First-principles data

Si(001)-(2×1) surface terminated with hydrogen except at the reaction site, band of the bend of GeH bonded to Ge and two Si (2 modes per cell) at the reacting site after the step Ge2H6(g) → Ge2H5* + H* (at the two atoms of one dimer (bare Ge and bare Ge)), 2.4 nm² cell; DFT-PBEsol (remark: not checked against measurements; the product may have lower forms; rough, from few k-points); absolute IR intensity A per cell (E ∥ surface, both directions summed) 650 km/mol
α-cristobalite SiO2(101) surface with 4.9 single silanol groups per nm², band of the antisymmetric Ta-O stretch of OH bonded to Ta (mixed with the bend of OH bonded to Ta; one mode per cell) at the reacting site before the step Ta-O-H* + HfCl4 → Ta-O-HfCl3* + HCl (earlier: TaCl5 binds at O-H and loses Cl as HCl, then H2O replaces the grafted group's Cl with OH, releasing HCl (four times)), 1.6 nm² cell; rev-vdW-DF2 (remark: not checked against measurements); per-cell infrared absorption intensity for light polarized normal to the surface 25 km/mol
(0001)-oriented β-Si3N4 with 6.0 NH2 and 6.0 NH surface species per nm², band of the wag of NH2 bonded to Hf and Si (the lower in wavenumber of 2 such; one mode per cell) at the reacting site before the step N-HfCl(NH2)2* + NH3 → N-Hf(NH2)3* + HCl (earlier: HfCl4 binds at N-H and loses Cl as HCl, then NH3 replaces the grafted group's Cl with NH2, releasing HCl (twice)), 1.5 nm² cell; DFT-PBEsol (remark: not checked against measurements; rough, from few k-points); absolute IR intensity A per cell (E ∥ surface, both directions summed) 220 km/mol
amorphous InGaZnO4 surface model (OH coverage = 6.9 nm⁻²), band of the bend of OH bonded to Ga and In (the higher in wavenumber of 2 such; one mode per cell) at the reacting site after the step O-H* + TiCl4 → O-TiCl3* + HCl, 1.2 nm² cell; rev-vdW-DF2 (remark: not checked against measurements; one small patch, and a learned potential made the glass; the product may have lower forms); per-cell infrared absorption intensity for light polarized normal to the surface 0.1 km/mol
aminated m-HfO2(001) (bridging NH2: 3.8 nm⁻², bridging OH: 3.8 nm⁻²), band of the bend of NH bonded to three Hf (the higher in wavenumber of 2 such; one mode per cell) at the reacting site after the step N-H* + HfCl4 → N-HfCl3* + HCl, 1.1 nm² cell; rev-vdW-DF2 (remark: not checked against measurements; the product may have lower forms); per-cell infrared absorption intensity for light polarized normal to the surface 32 km/mol
bare ruthenium (0001) substrate, band of the C-H stretch of CH2 bonded to C and two Ru (the higher in wavenumber of 2 such; 2 modes per cell) at the reacting site after the step Et* → CH2=CH2* + H* (earlier: Et is adsorbed alone), 1.0 nm² cell; rev-vdW-DF2 (remark: not checked against measurements; the product may have lower forms); per-cell infrared absorption intensity for light polarized normal to the surface 0.4 km/mol